First-principles data

Calculations on V_Y-V_O in C-type Y2O3 (charge -2, spin 1/2, on the Y site with 6 O at a mean 2.28 Å, about C1 symmetry, nucleus: Y with 5 O at 2.22 to 2.30 Å, 4.2 Å from the atom with the most spin) with DD-PBE0 on HSE06 geometries (remark: hardly checked against measurements for such a metal; the orbital term is left out, and may be large; the isotropic part lacks core polarization) yield an isotropic ⁸⁹Y hyperfine coupling a of -85.9 MHz and an axial ⁸⁹Y hyperfine coupling b (A∥ = a + 2b) of -6.96 MHz.

Calculations on a V atom (in C6H14O3V; bonded to 3 O, and to N of the surface) of the adsorbed product of the step N-H* + VO(OiPr)3 → N-VO(OiPr)2* + iPrOH on Si3N4(0001) (β phase, NH2: 6.0 nm⁻², NH: 6.0 nm⁻²) (surface coverage 0.67 nm⁻²) with r2SCAN ΔSCF on r2SCAN+rVV10 geometries (remark: not checked against measurements; the product may have lower forms; less sure for a transition metal in a compound) yield an initial-state part of the V 2p3/2 shift (relative to V bonded to 4 O in gaseous VO(OiPr)3) of -0.63 eV.

With r2SCAN ΔSCF on r2SCAN+rVV10 geometries, we obtain for an O atom (bonded to C and Ti) of intact adsorbed Ti(OMe)4 on bare Ir(111) surface (surface coverage 0.98 nm⁻²) (remark: its lab check passed, but had no case like this) a core-level O 1s binding energy (from the Fermi level, calibrated to one measured line) of 530.85 eV.

Calculations on an O atom (neighbours Zn at 1.86 Å (which has 4 O), Zn at 1.89 Å (4 O), In at 2.10 Å (6 O)) in amorphous InGaZnO_x (In/Ga/Zn molar ratio 2/1/2) (melt-quench model no. 6, without defects, 1 eV smearing, energy calibration from the experimental ZnO peak position) with r2SCAN with half a core hole (remark: such values missed their lab check; a learned potential made the glass) yield an onset of the O K-edge absorption (where the cross-section reaches 0.25 Mb) of 531.26 eV, a centroid of the O K-edge absorption (over 528 to 548 eV) of 538.84 eV, a peak energy of the O K-edge absorption (1st of 3 peaks) of 533.7 eV, a peak energy of the O K-edge absorption (2nd of 3 peaks) of 538.3 eV and a peak energy of the O K-edge absorption (3rd of 3 peaks) of 546.8 eV.

With ωB97M-V/SMD//B3LYP-D4 with 12 explicit outer waters, we obtain for [WOF(OH)2(H2O)2] = [WOF(OH)3]⁻ + H2O + H⁺ in water (remark: this method missed its lab check; the method's mean absolute error on like measurements is 1.6 log units) a pKa at 25 °C of 6.1 and a standard Gibbs energy of reaction at 25 °C of 35.1 kJ/mol.

With ωB97M-V//r2SCAN+rVV10, we obtain for the reaction Al* + 3 F* + 3 HBr(g) → Al vacancy + AlBr3(g) + 3 HF(g) at a top Al atom (originally bonded to 6 F) on alpha-AlF3 (01-12), 6-fold coordinated site (1.92 nm² surface cell) (remark: r2SCAN+rVV10 missed its lab check on which materials etch) an overall reaction energy per atom removed of 6.18 eV.

Calculations on iPrOH adsorbed on fluorinated monoclinic HfO2(001), with 7.6 bridging F per nm² (coverage 0.95 per nm², intact) with r2SCAN+rVV10 (remark: one of several forms of this termination; the surface is metastable, as it has a lower form) yield a net Bader charge on the adsorbate of 0.07 e and a vacuum level shift on adsorption of -0.81 eV.

With LAK on r2SCAN geometries, we obtain for Sb-doped InGaZnO4 (R3m, 6.25% of Ga sites, 7.7×10²⁰ cm⁻³) (layered crystal, Ga and Zn never sharing a layer, neutral dopant supercell, cell not relaxed after doping (undoped r2SCAN lattice), 3m site, no spin-orbit) (remark: not checked against measurements; another form is close in energy, and other methods may prefer it) a band velocity relative to the undoped band's (corrected for the array's band folding, conduction band, at the level that one electron per dopant would reach) of 0.90, a spectral weight kept by the unfolded band (conduction band, at the level that one electron per dopant would reach) of 77 %, a share of the band on Sb (conduction band, at the level that one electron per dopant would reach) of 4.0 % and a share of the band on the replaced atom before doping (conduction band, at the level that one electron per dopant would reach) of 1.0 %.